Computed values

- orthorhombic perovskite SrHfO3 (Pnma): MPB, on r²SCAN with the gap of HSE06 shortest wavelength at which a waveguide's dispersion is anomalous 562 nm
- tetragonal Ag2CdO4 (I41/amd): r²SCAN, harmonic root-mean-square displacement of Ag along one axis at 298 K by r2SCAN 0.1009 Å
- hexagonal NiZn5 (P-62m): r²SCAN+rVV10, with independent particles film's extinction coefficient k at 365 nm 3.55, film's refractive index n at 365 nm 2.04
- monoclinic MgTi2O5 (C2/c): Boltzmann equation in r²SCAN+U share of the lattice thermal conductivity that is tunnelling between modes at 600 K by the Boltzmann equation in r2SCAN+U 26.20 %, ratio of the best direction's lattice thermal conductivity to the worst's at 600 K by the Boltzmann equation in r2SCAN+U 1.20, lattice thermal conductivity in its worst direction at 600 K by the Boltzmann equation in r2SCAN+U 3.91 W/(m K), mean width of the phonons, as a share of their frequency, at 600 K by the Boltzmann equation in r2SCAN+U 5.21 %, mean lattice thermal conductivity in r2SCAN+U at 600 K 4.21 W/(m K)
- tetragonal CuGa2AsTe2 (I-4m2): hybrid DFT (HSE06) theoretical least direct gap 0.85 eV, density 5.68 g/cm³, energy above competing phases 17 meV/atom
- orthorhombic ZnBe2Te3 (Imm2): r²SCAN+rVV10 bulk modulus 58 GPa
- hexagonal Sc3ZrB8 (P6/mmm): r²SCAN, at 300 K with vibrations volume at 300 K with vibrations by r2SCAN 10.23 Å³ per atom
- MgVB4 (P6/mmm): DFT-PBEsol formation energy -0.5 eV per atom
- hexagonal Ti2CSe (P63/mmc), temperature: 300: Boltzmann equation in PET-MAD, on a structure that the potential relaxed and DFT didn't mean width of the phonons, as a share of their frequency, at 300 K by the Boltzmann equation in a learned potential 0.52 %, share of the lattice thermal conductivity that is tunnelling between modes at 300 K by the Boltzmann equation in a learned potential 0.52 %, share of the heat-carrying phonons' scattering that is by four-phonon collisions at 300 K by the Boltzmann equation in a learned potential 9.3 %, free path beyond which half of the heat is carried at 300 K by the Boltzmann equation in a learned potential 45.4 nm
- tetragonal ordered BeTe0.75Se0.25 (I-42m): hybrid DFT (HSE06) volume 21 Å³ per atom
- tetragonal BaSiP2 (I-42d), temperature: 600, bands: hse06, carriers: holes, doping: 19: r²SCAN's bands fitted to HSE06's (with spin-orbit coupling) band gap of the bands used, in HSE06 with spin-orbit coupling 1.51 eV
- orthorhombic Rb2S5 (P212121): r²SCAN+rVV10 largest acousto-optic figure of merit for longitudinal sound 121.40 10⁻¹⁵ s³/kg, largest Brillouin figure n⁷p²/ρv 1377.2 10⁻⁹ m² s/kg, change of the mean refractive index with pressure 70.44 10⁻³ per GPa, largest stress-optic coefficient 49.9 per TPa